{"compound": "Hf3Ni4Si4", "space_group": "Immm, #71", "method": "vdW-DF2", "formation energy [eV/atom]": -0.59}